Relaxed structures from a DFT study of Ir on Ta's site at the 1/2⟨111⟩ edge dislocation in Ta (Im-3m)

They can include metastable forms and reference structures, such as a clean host or a free molecule. Learned potentials proposed many of the starting structures, and made any amorphous part.

The defect in the dipole's cell (IrTa413), relaxed in PBEsol with the first 234 atoms held:
414
Lattice="32.7401 0 0 0.522 27.8847 -2.6796 0 0 8.0389" pbc="T T T"
Ta 11.855 17.828 -1.352
Ta 14.636 17.769 -1.359
Ta 6.124 22.392 -1.351
Ta 14.77 22.425 -1.352
Ta 9.01 22.459 -1.354
Ta 11.891 22.471 -1.352
Ta 3.021 26.77 -1.357
Ta 6.016 26.922 -1.368
Ta 8.977 27.024 -1.365
Ta 6.289 17.736 -1.341
Ta 9.064 17.816 -1.35
Ta 17.841 26.846 -1.341
Ta 11.919 27.045 -1.347
Ta 14.866 26.98 -1.337
Ta 6.184 5.792 -0.051
Ta 9.29 5.956 -0.074
Ta 5.526 10.532 -0.064
Ta 8.22 10.731 -0.057
Ta 0.45 1.016 0.001
Ta 18.372 1.148 -0.014
Ta 3.452 1.175 -0.011
Ta 6.456 1.334 -0.024
Ta 15.372 1.312 -0.002
Ta 9.433 1.44 -0.022
Ta 12.394 1.43 0
Ta 24.4 5.441 -0.013
Ta 27.278 5.415 -0.011
Ta 30.16 5.448 -0.01
Ta 0.31 5.53 -0.017
Ta 21.514 5.519 -0.007
Ta 3.221 5.647 -0.031
Ta 18.609 5.633 0.006
Ta 15.654 5.775 0.022
Ta 2.827 10.346 -0.049
Ta 18.999 10.337 0.022
Ta 16.301 10.52 0.037
Ta 13.612 10.721 0.035
Ta 10.917 10.816 -0.008
Ta 5.425 15.317 -0.012
Ta 8.166 15.443 -0.017
Ta 13.68 15.44 -0.005
Ta 10.923 15.487 -0.01
Ta 5.278 20.05 0.007
Ta 8.097 20.133 -0.005
Ta 13.757 20.134 -0.019
Ta 10.927 20.164 -0.012
Ta 5.075 24.625 -0.025
Ta 8.014 24.724 -0.022
Ta 13.852 24.733 -0.004
Ta 10.933 24.766 -0.014
Ta 12.561 5.95 0.053
Ta 7.46 8.271 1.176
Ta 10.058 8.4 1.231
Ta 26.304 3.124 1.326
Ta 29.222 3.143 1.336
Ta 23.382 3.18 1.318
Ta 32.152 3.226 1.341
Ta 20.44 3.291 1.316
Ta 2.375 3.358 1.334
Ta 17.459 3.445 1.331
Ta 5.379 3.523 1.317
Ta 14.437 3.62 1.349
Ta 8.407 3.675 1.308
Ta 11.422 3.705 1.332
Ta 26.337 7.727 1.329
Ta 29.168 7.74 1.324
Ta 23.509 7.775 1.338
Ta 31.992 7.807 1.313
Ta 2.052 7.918 1.29
Ta 4.8 8.064 1.252
Ta 4.556 12.866 1.307
Ta 7.261 13.045 1.297
Ta 10 13.134 1.318
Ta 7.211 17.77 1.335
Ta 9.994 17.827 1.328
Ta 12.784 17.816 1.326
Ta 7.087 22.419 1.327
Ta 9.971 22.469 1.326
Ta 12.85 22.462 1.329
Ta 4.022 26.824 1.318
Ta 15.854 26.941 1.343
Ta 7.006 26.964 1.311
Ta 9.959 27.041 1.319
Ta 12.899 27.032 1.338
Ta 20.7 7.869 1.353
Ta 17.931 8 1.388
Ta 15.235 8.176 1.435
Ta 15.479 12.982 1.357
Ta 12.756 13.113 1.352
Ta 12.629 8.385 1.503
Ta 4.202 5.692 2.644
Ta 7.202 5.856 2.614
Ta 10.363 5.958 2.646
Ta 1.011 10.242 2.645
Ta 3.728 10.404 2.624
Ta 6.424 10.602 2.617
Ta 9.121 10.777 2.63
Ta 1.449 1.067 2.677
Ta 19.371 1.094 2.661
Ta 4.454 1.229 2.664
Ta 16.371 1.258 2.674
Ta 7.45 1.376 2.654
Ta 13.385 1.398 2.68
Ta 10.42 1.453 2.664
Ta 25.359 5.426 2.667
Ta 28.238 5.42 2.67
Ta 22.477 5.488 2.669
Ta 31.122 5.47 2.668
Ta 1.277 5.566 2.659
Ta 19.581 5.592 2.681
Ta 16.645 5.724 2.694
Ta 13.601 5.907 2.734
Ta 17.199 10.456 2.713
Ta 14.51 10.66 2.716
Ta 11.815 10.803 2.696
Ta 6.336 15.366 2.664
Ta 14.595 15.405 2.675
Ta 9.084 15.467 2.664
Ta 11.843 15.481 2.672
Ta 6.216 20.083 2.682
Ta 9.04 20.15 2.671
Ta 14.699 20.112 2.657
Ta 11.871 20.161 2.666
Ta 6.058 24.664 2.655
Ta 8.988 24.746 2.66
Ta 14.828 24.707 2.678
Ta 11.906 24.763 2.67
Ta 8.321 8.349 3.827
Ta 5.696 8.124 3.917
Ta 27.276 3.122 4.009
Ta 21.424 3.248 3.995
Ta 24.357 3.154 4
Ta 30.196 3.165 4.017
Ta 0.395 3.265 4.02
Ta 3.371 3.411 4.008
Ta 18.457 3.39 4.005
Ta 6.389 3.582 3.99
Ta 15.448 3.561 4.022
Ta 9.412 3.696 3.997
Ta 12.428 3.689 4.02
Ta 27.281 7.724 4.008
Ta 0.189 7.84 3.988
Ta 21.633 7.833 4.026
Ta 24.45 7.754 4.015
Ta 30.111 7.757 4.001
Ta 2.975 7.963 3.957
Ta 10.906 8.393 4.021
Ta 5.456 12.93 3.983
Ta 16.379 12.921 4.033
Ta 8.17 13.087 3.979
Ta 10.92 13.139 4.009
Ta 13.668 13.081 4.038
Ta 5.37 17.695 4.024
Ta 8.136 17.797 4.011
Ta 10.925 17.831 4.008
Ta 13.711 17.797 4.004
Ta 5.159 22.36 4.012
Ta 8.049 22.442 4.005
Ta 13.809 22.446 4.009
Ta 10.931 22.473 4.006
Ta 5.021 26.875 3.994
Ta 16.845 26.896 4.022
Ta 7.993 26.998 3.992
Ta 10.939 27.048 4.005
Ta 13.882 27.01 4.021
Ta 18.849 7.953 4.055
Ta 16.126 8.109 4.093
Ta 13.497 8.335 4.184
Ta 17.372 1.202 5.349
Ta 5.456 1.284 5.339
Ta 8.444 1.413 5.335
Ta 26.318 5.417 5.347
Ta 29.198 5.43 5.35
Ta 23.439 5.462 5.347
Ta 32.085 5.498 5.346
Ta 2.246 5.605 5.333
Ta 5.189 5.74 5.317
Ta 8.249 5.922 5.276
Ta 1.921 10.292 5.318
Ta 4.627 10.466 5.299
Ta 7.32 10.672 5.3
Ta 10.018 10.806 5.327
Ta 7.25 15.409 5.342
Ta 10.004 15.482 5.346
Ta 12.814 20.15 5.343
Ta 9.983 20.16 5.349
Ta 4.088 24.581 5.337
Ta 7.038 24.697 5.336
Ta 9.961 24.76 5.342
Ta 32.195 0.968 5.363
Ta 2.45 1.121 5.352
Ta 11.407 1.449 5.353
Ta 14.378 1.357 5.36
Ta 20.549 5.554 5.356
Ta 17.63 5.677 5.368
Ta 14.644 5.837 5.394
Ta 11.507 5.959 5.377
Ta 18.097 10.394 5.388
Ta 15.404 10.589 5.397
Ta 12.712 10.77 5.39
Ta 4.518 15.263 5.351
Ta 15.508 15.362 5.352
Ta 12.762 15.465 5.354
Ta 7.156 20.11 5.358
Ta 15.805 24.675 5.359
Ta 12.879 24.753 5.352
Ta 9.189 8.391 6.52
Ta 3.892 8.011 6.624
Ta 6.586 8.191 6.572
Ta 25.331 3.135 6.682
Ta 28.249 3.129 6.692
Ta 22.405 3.211 6.675
Ta 31.172 3.193 6.699
Ta 1.382 3.31 6.697
Ta 19.451 3.338 6.679
Ta 4.373 3.466 6.682
Ta 16.456 3.501 6.696
Ta 7.401 3.637 6.664
Ta 10.419 3.708 6.684
Ta 13.432 3.663 6.708
Ta 25.393 7.737 6.691
Ta 28.225 7.728 6.686
Ta 22.569 7.802 6.701
Ta 31.052 7.78 6.677
Ta 1.123 7.877 6.66
Ta 19.771 7.909 6.722
Ta 3.656 12.804 6.67
Ta 6.357 12.991 6.659
Ta 14.575 13.037 6.719
Ta 9.083 13.117 6.666
Ta 11.839 13.132 6.7
Ta 17.023 8.051 6.76
Ta 14.357 8.252 6.83
Ta 11.758 8.401 6.805
Ta 25.501 17.136 -1.385
Ta 22.81 17.317 -1.39
Ta 20.108 17.499 -1.384
Ta 17.392 17.65 -1.371
Ta 26.645 21.834 -1.42
Ta 23.551 22.053 -1.372
Ta 20.567 22.209 -1.361
Ta 17.659 22.333 -1.355
Ta 26.801 26.418 -1.359
Ta 23.845 26.512 -1.364
Ta 20.844 26.681 -1.352
Ta 28.21 17.081 -1.344
Ta 30.883 17.241 -1.321
Ta 0.835 17.43 -1.311
Ta 3.545 17.599 -1.325
Ta 29.992 21.97 -1.318
Ta 33.035 22.152 -1.328
Ta 3.227 22.285 -1.342
Ta 29.755 26.466 -1.339
Ta 32.749 26.605 -1.347
Ta 24.707 19.572 -0.156
Ta 22.082 19.78 -0.086
Ta 27.268 0.833 -0.01
Ta 24.331 0.868 -0.023
Ta 30.213 0.889 0.002
Ta 21.37 0.986 -0.026
Ta 24.496 10.092 -0.008
Ta 27.281 10.059 -0.012
Ta 30.069 10.097 -0.017
Ta 21.732 10.194 0.006
Ta 32.835 10.198 -0.029
Ta 24.541 14.815 -0.031
Ta 27.287 14.754 -0.011
Ta 30.038 14.812 0.01
Ta 21.829 14.971 -0.03
Ta 32.748 14.968 0.009
Ta 2.708 15.148 -0.002
Ta 19.129 15.149 -0.021
Ta 16.417 15.312 -0.009
Ta 27.281 19.435 -0.016
Ta 2.489 19.928 0.028
Ta 19.355 19.936 -0.047
Ta 16.572 20.053 -0.028
Ta 25.792 24.162 -0.024
Ta 28.796 24.176 -0.011
Ta 22.769 24.321 -0.012
Ta 31.824 24.307 -0.003
Ta 2.103 24.482 -0.017
Ta 19.757 24.496 -0.004
Ta 16.786 24.639 0.003
Ta 29.863 19.562 0.114
Ta 32.504 19.77 0.062
Ta 26.364 12.414 1.325
Ta 29.125 12.426 1.329
Ta 23.61 12.485 1.324
Ta 31.869 12.531 1.329
Ta 20.885 12.63 1.335
Ta 1.852 12.688 1.318
Ta 18.18 12.798 1.346
Ta 26.39 17.087 1.316
Ta 29.084 17.132 1.347
Ta 23.696 17.237 1.298
Ta 21.008 17.435 1.293
Ta 4.454 17.649 1.349
Ta 18.303 17.602 1.305
Ta 15.557 17.735 1.317
Ta 27.823 21.909 1.317
Ta 24.621 21.964 1.297
Ta 1.274 22.2 1.343
Ta 21.566 22.158 1.32
Ta 4.195 22.325 1.334
Ta 18.626 22.295 1.323
Ta 15.73 22.399 1.327
Ta 27.784 26.421 1.329
Ta 24.829 26.474 1.316
Ta 30.757 26.514 1.338
Ta 21.844 26.626 1.323
Ta 1.016 26.663 1.329
Ta 18.841 26.792 1.336
Ta 31.777 17.301 1.37
Ta 1.733 17.491 1.365
Ta 31.014 22.033 1.357
Ta 22.723 14.907 2.646
Ta 25.574 19.457 2.568
Ta 22.98 19.71 2.595
Ta 20.275 19.888 2.623
Ta 17.507 20.017 2.647
Ta 25.311 0.847 2.659
Ta 28.247 0.842 2.676
Ta 22.361 0.94 2.651
Ta 31.202 0.926 2.682
Ta 25.425 10.073 2.67
Ta 28.213 10.063 2.667
Ta 30.995 10.124 2.659
Ta 22.651 10.153 2.68
Ta 19.906 10.285 2.695
Ta 25.454 14.777 2.651
Ta 28.209 14.764 2.673
Ta 30.941 14.858 2.691
Ta 0.905 15.031 2.687
Ta 20.027 15.089 2.656
Ta 3.612 15.206 2.674
Ta 17.324 15.26 2.667
Ta 0.667 19.831 2.728
Ta 3.416 19.972 2.7
Ta 26.789 24.152 2.668
Ta 29.81 24.214 2.67
Ta 23.776 24.253 2.659
Ta 20.755 24.439 2.671
Ta 32.839 24.372 2.669
Ta 3.099 24.535 2.659
Ta 17.771 24.596 2.683
Ta 28.138 19.507 2.754
Ta 30.735 19.635 2.797
Ta 27.284 12.409 4.005
Ta 24.527 12.451 4.003
Ta 30.04 12.457 4.01
Ta 21.79 12.576 4.01
Ta 32.778 12.581 4.007
Ta 2.753 12.747 3.993
Ta 19.079 12.74 4.024
Ta 24.566 17.146 3.974
Ta 27.278 17.092 4.01
Ta 29.97 17.195 4.039
Ta 21.902 17.378 3.978
Ta 2.636 17.547 4.04
Ta 19.205 17.549 3.98
Ta 16.474 17.694 3.992
Ta 25.708 21.876 3.961
Ta 29.006 21.963 4.017
Ta 22.554 22.101 3.989
Ta 32.046 22.101 4.032
Ta 2.253 22.245 4.019
Ta 19.593 22.253 3.996
Ta 16.693 22.368 4.005
Ta 25.819 26.436 3.998
Ta 28.768 26.433 4.02
Ta 22.85 26.564 3.999
Ta 31.753 26.557 4.016
Ta 2.021 26.718 4.005
Ta 19.844 26.735 4.013
Ta 32.673 17.373 4.052
Ta 23.891 19.65 5.245
Ta 26.291 0.835 5.345
Ta 23.348 0.901 5.333
Ta 20.373 1.038 5.337
Ta 26.352 10.064 5.348
Ta 29.141 10.078 5.345
Ta 31.917 10.159 5.335
Ta 26.369 14.763 5.338
Ta 23.634 14.858 5.329
Ta 20.927 15.034 5.334
Ta 18.227 15.205 5.343
Ir 26.417 19.324 5.289
Ta 21.186 19.843 5.29
Ta 18.436 19.978 5.319
Ta 15.639 20.084 5.334
Ta 24.799 24.179 5.326
Ta 1.103 24.429 5.346
Ta 21.763 24.378 5.348
Ta 29.23 0.861 5.361
Ta 23.572 10.121 5.355
Ta 20.816 10.238 5.37
Ta 29.12 14.787 5.359
Ta 31.844 14.914 5.369
Ta 1.805 15.091 5.361
Ta 31.597 19.715 5.444
Ta 1.565 19.882 5.398
Ta 4.341 20.012 5.373
Ta 27.783 24.133 5.356
Ta 30.811 24.254 5.36
Ta 18.759 24.548 5.36
Ta 28.931 19.539 5.464
Ta 25.445 12.43 6.684
Ta 28.204 12.413 6.686
Ta 22.701 12.531 6.685
Ta 30.955 12.488 6.689
Ta 0.947 12.632 6.681
Ta 19.983 12.685 6.698
Ta 17.28 12.858 6.709

The defect in the dipole's cell (IrTa413), relaxed in PBEsol with the first 233 atoms held:
414
Lattice="32.7401 0 0 0.522 27.8847 -2.6796 0 0 8.0389" pbc="T T T"
Ta 11.855 17.828 -1.352
Ta 6.124 22.392 -1.351
Ta 9.01 22.459 -1.354
Ta 11.891 22.471 -1.352
Ta 3.021 26.77 -1.357
Ta 6.016 26.922 -1.368
Ta 8.977 27.024 -1.365
Ta 6.289 17.736 -1.341
Ta 9.064 17.816 -1.35
Ta 11.919 27.045 -1.347
Ta 14.866 26.98 -1.337
Ta 6.184 5.792 -0.051
Ta 9.29 5.956 -0.074
Ta 5.526 10.532 -0.064
Ta 8.22 10.731 -0.057
Ta 0.45 1.016 0.001
Ta 18.372 1.148 -0.014
Ta 3.452 1.175 -0.011
Ta 6.456 1.334 -0.024
Ta 15.372 1.312 -0.002
Ta 9.433 1.44 -0.022
Ta 12.394 1.43 0
Ta 24.4 5.441 -0.013
Ta 27.278 5.415 -0.011
Ta 30.16 5.448 -0.01
Ta 0.31 5.53 -0.017
Ta 21.514 5.519 -0.007
Ta 3.221 5.647 -0.031
Ta 18.609 5.633 0.006
Ta 15.654 5.775 0.022
Ta 32.836 10.195 -0.029
Ta 2.827 10.346 -0.049
Ta 16.301 10.52 0.037
Ta 13.612 10.721 0.035
Ta 10.917 10.816 -0.008
Ta 5.425 15.317 -0.012
Ta 8.166 15.443 -0.017
Ta 13.68 15.44 -0.005
Ta 10.923 15.487 -0.01
Ta 5.278 20.05 0.007
Ta 8.097 20.133 -0.005
Ta 13.757 20.134 -0.019
Ta 10.927 20.164 -0.012
Ta 5.075 24.625 -0.025
Ta 8.014 24.724 -0.022
Ta 13.852 24.733 -0.004
Ta 10.933 24.766 -0.014
Ta 12.561 5.95 0.053
Ta 7.46 8.271 1.176
Ta 10.058 8.4 1.231
Ta 26.304 3.124 1.326
Ta 29.222 3.143 1.336
Ta 23.382 3.18 1.318
Ta 32.152 3.226 1.341
Ta 20.44 3.291 1.316
Ta 2.375 3.358 1.334
Ta 17.459 3.445 1.331
Ta 5.379 3.523 1.317
Ta 14.437 3.62 1.349
Ta 8.407 3.675 1.308
Ta 11.422 3.705 1.332
Ta 26.337 7.727 1.329
Ta 29.168 7.74 1.324
Ta 23.509 7.775 1.338
Ta 31.992 7.807 1.313
Ta 2.052 7.918 1.29
Ta 4.8 8.064 1.252
Ta 4.556 12.866 1.307
Ta 7.261 13.045 1.297
Ta 10 13.134 1.318
Ta 7.211 17.77 1.335
Ta 9.994 17.827 1.328
Ta 12.784 17.816 1.326
Ta 4.193 22.325 1.336
Ta 7.087 22.419 1.327
Ta 9.971 22.469 1.326
Ta 12.85 22.462 1.329
Ta 4.022 26.824 1.318
Ta 15.854 26.941 1.343
Ta 7.006 26.964 1.311
Ta 9.959 27.041 1.319
Ta 12.899 27.032 1.338
Ta 20.7 7.869 1.353
Ta 17.931 8 1.388
Ta 15.235 8.176 1.435
Ta 15.479 12.982 1.357
Ta 12.756 13.113 1.352
Ta 4.455 17.65 1.35
Ta 12.629 8.385 1.503
Ta 4.202 5.692 2.644
Ta 7.202 5.856 2.614
Ta 10.363 5.958 2.646
Ta 1.011 10.242 2.645
Ta 3.728 10.404 2.624
Ta 6.424 10.602 2.617
Ta 9.121 10.777 2.63
Ta 1.449 1.067 2.677
Ta 4.454 1.229 2.664
Ta 16.371 1.258 2.674
Ta 7.45 1.376 2.654
Ta 13.385 1.398 2.68
Ta 10.42 1.453 2.664
Ta 25.359 5.426 2.667
Ta 28.238 5.42 2.67
Ta 22.477 5.488 2.669
Ta 31.122 5.47 2.668
Ta 1.277 5.566 2.659
Ta 19.581 5.592 2.681
Ta 16.645 5.724 2.694
Ta 13.601 5.907 2.734
Ta 17.199 10.456 2.713
Ta 14.51 10.66 2.716
Ta 11.815 10.803 2.696
Ta 3.613 15.205 2.676
Ta 6.336 15.366 2.664
Ta 14.595 15.405 2.675
Ta 9.084 15.467 2.664
Ta 11.843 15.481 2.672
Ta 6.216 20.083 2.682
Ta 9.04 20.15 2.671
Ta 11.871 20.161 2.666
Ta 3.096 24.533 2.661
Ta 6.058 24.664 2.655
Ta 8.988 24.746 2.66
Ta 14.828 24.707 2.678
Ta 11.906 24.763 2.67
Ta 8.321 8.349 3.827
Ta 5.696 8.124 3.917
Ta 27.276 3.122 4.009
Ta 21.424 3.248 3.995
Ta 24.357 3.154 4
Ta 30.196 3.165 4.017
Ta 0.395 3.265 4.02
Ta 3.371 3.411 4.008
Ta 18.457 3.39 4.005
Ta 6.389 3.582 3.99
Ta 15.448 3.561 4.022
Ta 9.412 3.696 3.997
Ta 12.428 3.689 4.02
Ta 27.281 7.724 4.008
Ta 0.189 7.84 3.988
Ta 21.633 7.833 4.026
Ta 24.45 7.754 4.015
Ta 30.111 7.757 4.001
Ta 2.975 7.963 3.957
Ta 10.906 8.393 4.021
Ta 2.755 12.745 3.994
Ta 5.456 12.93 3.983
Ta 8.17 13.087 3.979
Ta 10.92 13.139 4.009
Ta 13.668 13.081 4.038
Ta 5.37 17.695 4.024
Ta 8.136 17.797 4.011
Ta 10.925 17.831 4.008
Ta 13.711 17.797 4.004
Ta 5.159 22.36 4.012
Ta 8.049 22.442 4.005
Ta 13.809 22.446 4.009
Ta 10.931 22.473 4.006
Ta 2.019 26.716 4.007
Ta 5.021 26.875 3.994
Ta 16.845 26.896 4.022
Ta 7.993 26.998 3.992
Ta 10.939 27.048 4.005
Ta 13.882 27.01 4.021
Ta 18.849 7.953 4.055
Ta 16.126 8.109 4.093
Ta 13.497 8.335 4.184
Ta 17.372 1.202 5.349
Ta 5.456 1.284 5.339
Ta 8.444 1.413 5.335
Ta 26.318 5.417 5.347
Ta 29.198 5.43 5.35
Ta 23.439 5.462 5.347
Ta 32.085 5.498 5.346
Ta 2.246 5.605 5.333
Ta 5.189 5.74 5.317
Ta 8.249 5.922 5.276
Ta 1.921 10.292 5.318
Ta 4.627 10.466 5.299
Ta 7.32 10.672 5.3
Ta 10.018 10.806 5.327
Ta 7.25 15.409 5.342
Ta 10.004 15.482 5.346
Ta 12.814 20.15 5.343
Ta 9.983 20.16 5.349
Ta 4.088 24.581 5.337
Ta 7.038 24.697 5.336
Ta 9.961 24.76 5.342
Ta 32.195 0.968 5.363
Ta 2.45 1.121 5.352
Ta 11.407 1.449 5.353
Ta 14.378 1.357 5.36
Ta 20.549 5.554 5.356
Ta 17.63 5.677 5.368
Ta 14.644 5.837 5.394
Ta 11.507 5.959 5.377
Ta 18.097 10.394 5.388
Ta 15.404 10.589 5.397
Ta 12.712 10.77 5.39
Ta 4.518 15.263 5.351
Ta 12.762 15.465 5.354
Ta 4.345 20.013 5.374
Ta 7.156 20.11 5.358
Ta 12.879 24.753 5.352
Ta 9.189 8.391 6.52
Ta 3.892 8.011 6.624
Ta 6.586 8.191 6.572
Ta 25.331 3.135 6.682
Ta 28.249 3.129 6.692
Ta 22.405 3.211 6.675
Ta 31.172 3.193 6.699
Ta 1.382 3.31 6.697
Ta 19.451 3.338 6.679
Ta 4.373 3.466 6.682
Ta 16.456 3.501 6.696
Ta 7.401 3.637 6.664
Ta 10.419 3.708 6.684
Ta 13.432 3.663 6.708
Ta 25.393 7.737 6.691
Ta 28.225 7.728 6.686
Ta 22.569 7.802 6.701
Ta 31.052 7.78 6.677
Ta 1.123 7.877 6.66
Ta 19.771 7.909 6.722
Ta 3.656 12.804 6.67
Ta 6.357 12.991 6.659
Ta 14.575 13.037 6.719
Ta 9.083 13.117 6.666
Ta 11.839 13.132 6.7
Ta 17.023 8.051 6.76
Ta 14.357 8.252 6.83
Ta 11.758 8.401 6.805
Ta 25.491 17.122 -1.376
Ta 22.801 17.303 -1.391
Ta 20.109 17.495 -1.388
Ta 17.391 17.651 -1.371
Ta 14.635 17.769 -1.359
Ta 26.69 21.904 -1.394
Ta 23.583 22.026 -1.378
Ta 20.583 22.206 -1.362
Ta 17.659 22.334 -1.356
Ta 14.769 22.426 -1.351
Ta 26.797 26.422 -1.355
Ta 23.837 26.514 -1.365
Ta 20.846 26.679 -1.354
Ta 28.184 17.098 -1.341
Ta 30.881 17.231 -1.307
Ta 0.833 17.429 -1.307
Ta 3.544 17.599 -1.324
Ta 29.976 21.967 -1.293
Ta 33.029 22.153 -1.326
Ta 3.226 22.285 -1.34
Ta 29.762 26.475 -1.339
Ta 32.753 26.609 -1.346
Ta 17.844 26.845 -1.339
Ta 24.707 19.517 -0.119
Ta 22.085 19.77 -0.078
Ta 19.356 19.935 -0.051
Ta 27.267 0.835 -0.008
Ta 24.329 0.869 -0.024
Ta 30.214 0.891 0.002
Ta 21.37 0.986 -0.027
Ta 24.498 10.092 -0.008
Ta 27.282 10.059 -0.012
Ta 30.069 10.096 -0.016
Ta 21.732 10.193 0.004
Ta 19 10.337 0.022
Ta 24.542 14.81 -0.036
Ta 27.291 14.759 -0.013
Ta 30.034 14.811 0.013
Ta 21.821 14.964 -0.036
Ta 32.745 14.969 0.013
Ta 2.709 15.147 0
Ta 19.126 15.147 -0.022
Ta 16.418 15.313 -0.01
Ta 27.286 19.505 -0.01
Ta 2.492 19.927 0.033
Ta 16.573 20.054 -0.029
Ta 25.783 24.167 -0.015
Ta 28.806 24.186 -0.007
Ta 22.768 24.311 -0.019
Ta 31.834 24.315 -0.001
Ta 2.103 24.483 -0.015
Ta 19.761 24.494 -0.005
Ta 16.787 24.639 0.003
Ta 32.506 19.773 0.067
Ta 29.87 19.556 0.156
Ta 26.364 12.414 1.323
Ta 29.122 12.43 1.331
Ta 23.611 12.485 1.322
Ta 31.868 12.53 1.332
Ta 20.884 12.627 1.333
Ta 1.851 12.688 1.319
Ta 18.179 12.798 1.347
Ta 26.377 17.107 1.313
Ta 23.669 17.204 1.28
Ta 21.002 17.439 1.296
Ta 18.296 17.6 1.303
Ta 15.555 17.735 1.317
Ta 24.627 21.933 1.273
Ta 27.95 21.942 1.329
Ta 1.274 22.2 1.347
Ta 21.561 22.151 1.308
Ta 18.623 22.296 1.319
Ta 15.73 22.399 1.327
Ta 27.782 26.419 1.337
Ta 24.83 26.468 1.317
Ta 30.758 26.515 1.34
Ta 21.849 26.618 1.324
Ta 1.019 26.665 1.33
Ta 18.845 26.79 1.337
Ta 29.068 17.141 1.358
Ta 31.774 17.305 1.378
Ta 1.732 17.49 1.368
Ta 31.037 22.044 1.371
Ta 25.452 14.783 2.649
Ta 22.728 14.909 2.645
Ir 25.534 19.374 2.554
Ta 22.99 19.705 2.577
Ta 20.269 19.892 2.617
Ta 17.504 20.018 2.646
Ta 23.794 24.228 2.646
Ta 25.31 0.848 2.66
Ta 28.247 0.843 2.678
Ta 22.361 0.939 2.653
Ta 31.201 0.925 2.684
Ta 19.374 1.092 2.661
Ta 25.423 10.076 2.669
Ta 28.211 10.066 2.667
Ta 30.995 10.124 2.66
Ta 22.651 10.154 2.679
Ta 19.906 10.285 2.695
Ta 28.203 14.768 2.672
Ta 30.94 14.858 2.694
Ta 0.905 15.031 2.687
Ta 20.025 15.091 2.655
Ta 17.322 15.26 2.667
Ta 0.652 19.83 2.734
Ta 3.41 19.971 2.703
Ta 14.699 20.112 2.658
Ta 26.787 24.143 2.675
Ta 29.809 24.216 2.685
Ta 20.762 24.432 2.672
Ta 32.839 24.375 2.675
Ta 17.773 24.596 2.682
Ta 28.056 19.513 2.754
Ta 30.711 19.644 2.803
Ta 25.637 21.854 3.903
Ta 27.283 12.409 4.005
Ta 24.527 12.456 4.002
Ta 30.04 12.453 4.011
Ta 21.792 12.578 4.006
Ta 32.78 12.578 4.007
Ta 19.081 12.741 4.022
Ta 16.38 12.921 4.033
Ta 27.306 17.073 4
Ta 24.599 17.186 3.959
Ta 29.984 17.18 4.04
Ta 21.911 17.376 3.964
Ta 2.638 17.546 4.042
Ta 19.204 17.553 3.977
Ta 16.475 17.695 3.993
Ta 28.964 21.929 4.049
Ta 22.561 22.101 3.98
Ta 32.045 22.103 4.043
Ta 2.254 22.243 4.024
Ta 19.592 22.253 3.999
Ta 16.695 22.368 4.006
Ta 25.815 26.438 3.998
Ta 28.768 26.44 4.022
Ta 22.851 26.558 3.998
Ta 31.75 26.556 4.019
Ta 19.846 26.734 4.01
Ta 32.675 17.365 4.056
Ta 23.839 19.643 5.214
Ta 26.289 0.835 5.345
Ta 23.347 0.898 5.334
Ta 20.374 1.035 5.337
Ta 26.351 10.063 5.348
Ta 29.141 10.076 5.345
Ta 31.917 10.157 5.336
Ta 26.369 14.762 5.339
Ta 23.634 14.861 5.322
Ta 20.927 15.03 5.329
Ta 18.227 15.206 5.341
Ta 26.421 19.437 5.259
Ta 21.183 19.835 5.278
Ta 18.432 19.98 5.319
Ta 15.636 20.085 5.334
Ta 24.795 24.19 5.33
Ta 27.79 24.161 5.349
Ta 21.767 24.376 5.348
Ta 29.229 0.864 5.36
Ta 23.571 10.12 5.354
Ta 20.817 10.238 5.369
Ta 29.125 14.779 5.366
Ta 31.845 14.907 5.374
Ta 1.806 15.089 5.363
Ta 15.508 15.361 5.353
Ta 31.61 19.707 5.448
Ta 1.57 19.881 5.402
Ta 30.813 24.252 5.367
Ta 1.103 24.427 5.35
Ta 18.765 24.547 5.358
Ta 15.806 24.676 5.361
Ta 28.996 19.512 5.484
Ta 25.445 12.431 6.681
Ta 28.205 12.41 6.687
Ta 22.697 12.527 6.682
Ta 30.956 12.487 6.692
Ta 0.947 12.631 6.683
Ta 19.981 12.684 6.698
Ta 17.279 12.858 6.708
